Calculated properties

Formula, Space group, Functional, Ag-site bond length averaged over the 14 nearest neighbours [Å]
monoclinic AgLiH2O2, #6, DFT (PBEsol), 2.640